DFT results

polar Pca2₁ ZrO2 containing La on 6.25% of cation sites together with compensating O-site vacancies on 1.56% of O sites, (001) growth plane, -1% biaxial strain, disorder represented by a single quasi-random Zr30La2O63 supercell / r²SCAN+rVV10 / effective coordination number of La 6.5 / mean bond length of La 2.389 Å / effective coordination number of Zr 6.6 / mean bond length of Zr 2.137 Å / effective coordination number of O 3.3 / mean bond length of O 2.142 Å
polar Pca2₁ HfO2 containing La on 6.25% of cation sites together with compensating O-site vacancies on 1.56% of O sites, (111) growth plane, +1% biaxial strain, disorder represented by a single quasi-random Hf30La2O63 supercell / r²SCAN+rVV10 / effective coordination number of La 6.5 / mean bond length of La 2.397 Å / effective coordination number of Hf 6.6 / mean bond length of Hf 2.135 Å / effective coordination number of O 3.3 / mean bond length of O 2.140 Å
tetragonal (P42/nmc) HfO2 with La on 3.12% of the cation sites, Gd on 3.12% of the cation sites and compensating vacancies on 1.56% of the O sites, stress-free, one quasi-random Hf30LaGdO63 cell / r²SCAN+rVV10 (remark: the tetragonal cell is distorted, and is tetragonal only on average) / effective coordination number of La 7.9 / mean bond length of La 2.484 Å / effective coordination number of Hf 6.6 / mean bond length of Hf 2.132 Å / effective coordination number of Gd 7.9 / mean bond length of Gd 2.340 Å
La/W co-substituted ZrO2 (monoclinic, P21/c) with cation fractions of 6.25% and 3.12%, respectively, zero pressure, one Zr29La2WO64 SQS / r²SCAN+rVV10 / effective coordination number of La 6.7 / mean bond length of La 2.359 Å / effective coordination number of Zr 6.7 / mean bond length of Zr 2.145 Å / effective coordination number of W 5.9 / mean bond length of W 1.957 Å
lanthanum-doped Hf0.5Zr0.5O2, antipolar orthorhombic phase (Pbca), 12.5% of cation sites doped, 3.12% of oxygen sites vacant as compensation, zero pressure, one Hf14Zr14La4O62 SQS / r²SCAN+rVV10 / effective coordination number of La 7.0 / mean bond length of La 2.424 Å / effective coordination number of Hf 6.6 / mean bond length of Hf 2.130 Å / effective coordination number of Zr 6.5 / mean bond length of Zr 2.141 Å
polar Pca2₁ Hf0.5Zr0.5O2 containing La on 12.5% of cation sites together with compensating O-site vacancies on 3.12% of O sites, (111) growth plane, 0% biaxial strain, disorder represented by a single quasi-random Hf14Zr14La4O62 supercell / r²SCAN+rVV10 / effective coordination number of La 7.2 / mean bond length of La 2.432 Å / effective coordination number of Hf 6.6 / mean bond length of Hf 2.133 Å / effective coordination number of Zr 6.2 / mean bond length of Zr 2.132 Å
antipolar orthorhombic (Pbca) Hf0.5Zr0.5O2 with La on 6.25% of the cation sites and Ta on 6.25% of the cation sites, stress-free, one quasi-random Hf14Zr14La2Ta2O64 cell / r²SCAN+rVV10 / effective coordination number of La 6.9 / mean bond length of La 2.374 Å / effective coordination number of Hf 6.8 / mean bond length of Hf 2.137 Å / effective coordination number of Zr 6.8 / mean bond length of Zr 2.150 Å
perovskite-type SrTiO3 in which lanthanum replaces 1 of the strontium atoms and aluminum replaces 1 of the titanium atoms in 4 formula units, most stable configuration found, (111)-oriented film, +2% in-plane biaxial strain, P1 symmetry / r²SCAN+rVV10 (remark: not checked against measurements; for one orientation of the dopants) / effective coordination number of La 10.7 / largest displacement of La from its ideal site 0.11 Å / mean bond length of Ti 1.962 Å / shortest bond of Ti 1.893 Å / effective coordination number of Ti 5.9 / largest displacement of Ti from its ideal site 0.07 Å